First-principles data

Sr2HoSbO6 (Fm-3m, no. 225)
functional: r2SCAN meta-GGA
volume: 14.2 Å³ per atom

Ba7Sr8VO4(O2)14 (P1, no. 1)
functional: r²SCAN0
remark: the magnetic order is undecided
net magnetic moment: 0.02 μB per atom

Ag2MgSiSe4 (I-42m), (101) surface
functional: r2SCAN meta-GGA
surface energy: 0.35 J/m²

Na2TlSb4 (Pbam)
functional: r²SCAN+rVV10
formation energy: -0.21 eV per atom

Mg5Hf3 (P4/mmm, no. 123)
functional: r²SCAN+rVV10
net magnetic moment: 0.00 μB per atom

Li4FeNbW2O12 (P1, no. 1)
functional: r2SCAN meta-GGA
shear modulus: 71 GPa
Young's modulus: 177 GPa

MgPd2Ag (Fm-3m, no. 225)
functional: r2SCAN meta-GGA
shear modulus: 35 GPa
Young's modulus: 97 GPa

Ta12CTe48 (P4), no spin
functional: r²SCAN+rVV10
calculated band gap: 0.00 eV

(100) CuPdTe4 surface (P2/m, no. 10)
functional: r²SCAN+rVV10
surface energy: 0.42 J/m²

half-Heusler ZrPdSn
functional: DD-RSH-CAM with spin-orbit coupling
calculated excess of the least direct gap over the band gap by DD-RSH-CAM: 0.56 eV

(010) HfZr2N surface (Cmc21, no. 36)
functional: r2SCAN meta-GGA
adsorption energy of whole H2O in r2SCAN: -1.11 eV

Cs2AsP2 (Fmmm)
functional: r²SCAN+rVV10
density: 3.69 g/cm³
energy above competing phases: 13 meV/atom
cohesive energy: 2.94 eV/atom

CaHg15Be16Te32 (I-4, no. 82)
functional: HSEsol
net magnetic moment: 0.00 μB per atom

LaYNi10 (Pmmm, no. 47)
functional: r2SCAN meta-GGA
bulk modulus: 155 GPa

(0001) In3Se2 surface (R-3m, no. 166)
functional: r2SCAN meta-GGA
remark: on (0001), next to In
barrier to splitting adsorbed H2O in r2SCAN: 1.63 eV
barrier to splitting gaseous H2O in r2SCAN: 1.27 eV
energy of H2O's fragments side by side in r2SCAN: 0.15 eV
transition-state energy for splitting H2O in r2SCAN: 1.265 eV

(01-12) TaSe7F48 surface (R-3, no. 148)
functional: r²SCAN+rVV10
surface energy: 0.07 J/m²